Simulation summary

At the r²SCAN level, Na₁₅Mg₄Al₇Sn₄O₃₀ (space group P1) shows a modulus of elasticity in shear of 33 GPa and a tensile modulus of 85 GPa.
According to HSE06, Be₆BCl₃F₁₂ (space group R3̄m) has a computed E_g of 6.21 eV.
At the r²SCAN level, LaLuSiO5 (space group P21/c) shows a formation energy from the elements of -3.60 eV atom⁻¹.
According to r²SCAN, ScCo₄B₄ (space group P2/c) has a volumetric mass density of 6.22 g/cm³, an energy relative to the most stable decomposition products of 15 meV atom⁻¹, an atomization energy per atom of 5.72 eV atom⁻¹ and a density of states at the Fermi level of 0.25 per eV per atom.
At the r²SCAN+rVV10, with faces that a learned potential relaxed and DFT didn't level, GaGe₃ (space group I4̄2d) (face: (0 0 1)) shows a formation energy of a 5 nm nanoparticle from MLIP-relaxed slabs (no DFT relaxation) of 0.220 eV atom⁻¹.
According to r²SCAN+U, BiNiO₃ (bismuth nickel oxide) (space group R3c) has a modulus of elasticity in shear of 62 GPa and a tensile modulus of 159 GPa.
At the PBEsol level, LaPd₂Ga₃ (space group P6/mmm) shows a volumetric mass density of 8.66 g/cm³, an energy relative to the most stable decomposition products of 16 meV atom⁻¹ and a density of states at the Fermi level of 0.40 per eV per atom.
According to HSE06, Mg₇RuMo₁₆O₅₆ (space group P1) has a magnetic moment of 0.00 μB per atom.
According to r²SCAN, LiGdAg3Ir3(SO4)8 (space group P-1) (remark: the magnetic order is undecided) has a maximum local moment m_max of 6.87 Bohr magnetons, a saturation magnetization of 0.14 T and an E(lowest non-FM order) − E(FM) of 0.0 meV per magnetic atom.
According to HSE06, In₈Ga₂₃IrO₄₈ (space group P1) has a formation energy from the elements of -1.83 eV atom⁻¹.
According to r²SCAN, Lu₆Zr₂₆C₃₁ (space group Pm3̄m) has a volume of 13.5 Å³/atom.
At the HSE06 level, Lu₂Cr₂WO₁₂ (space group Fddd) shows a computed E_g of 3.74 eV.
At the r²SCAN+rVV10 level, GaAlGe₅O₁₃ (space group P1̄) shows a computed E_g of 3.02 eV.
At the HSE06 level, AlAs (space group P63mc) shows a computed smallest valence-to-conduction band separation at the same k-point of 2.73 eV. In experiments on AlAs (F-43m), the smallest direct gap is 3.0 eV (298 K).
At the r²SCAN level, half-Heusler ZrCoBi shows a volumetric mass density of 10.09 g/cm³, an energy relative to the most stable decomposition products of -94 meV atom⁻¹ and an atomization energy per atom of 4.65 eV atom⁻¹.
At the r²SCAN+rVV10 level, BiCuI₄ (space group P4₁22) shows a magnetic moment of 0.00 μB per atom.
At the r²SCAN level, GaIrO₃ (space group R3̄) shows a hole self-trapping energy of 0.32 eV and a separation between the STH level and the top of the valence band of 0.80 eV.
According to r²SCAN+U+rVV10, the (011) surface plane of CuSiO₃ (copper(II) metasilicate) (space group P1̄) has an E_surf of 1.20 J m⁻².
According to r²SCAN, Li₄Zn₃S₅ (space group R3m) has a formation energy from the elements of -1.22 eV atom⁻¹.
According to r²SCAN, AlW₂O₆ (110) (space group P4₂/mnm) (slab: large) has an E_ad of H using r²SCAN of -0.13 eV.
At the r²SCAN+U level, KAg₂₃YNi₇F₄₈ (space group P1̄) shows a volume of 13.8 Å³/atom.
According to r²SCAN+rVV10, PdTeSe (space group P3m1) has a formation energy from the elements of -0.34 eV atom⁻¹.
According to r²SCAN, CrMn₄Si₂ (space group P4/nmm) has a bulk modulus K of 118 GPa.
At the r²SCAN+rVV10 level, AsO₂ (arsenic dioxide) (space group P2₁) shows a formation energy from the elements of -1.23 eV atom⁻¹. Experimentally, As2O4 (phase not stated) has a formation enthalpy of -176 kcal/mol (298 K).
At the r²SCAN level, the (21-30) surface of MoO3 (space group P63/m) shows an E_surf of 0.34 J m⁻².
At the r²SCANh level, Bi₄GaGe₄O₁₄(AsO₄) (space group P1) shows a computed E_g of 3.32 eV.
According to r²SCAN, Y2(CN2)3 (space group C2/m) has a formation energy from the elements of -0.92 eV atom⁻¹.
At the r²SCAN level, SnNb2O6 (space group C2/c) shows a modulus of elasticity in shear of 59 GPa and a tensile modulus of 150 GPa.
According to r²SCAN, the (10-11) surface of Co2Sb3As3 (space group R-3) (remark: on (10−11), nearest to Co and Sb) has a kinetic barrier to dissociative adsorption of H₂ gas with the r2SCAN meta-GGA of 0.19 eV.
According to HSE06, Zn6As3Br2Cl (space group Pbam) has a computed E_g of 2.49 eV.
At the r²SCAN level, Ta₃O₇I (010) (space group Cmcm) shows an ionization potential of 5.81 eV.
According to HSE06, Na₂SiH₆ (space group P4₂/mnm) has a computed E_g of 2.84 eV.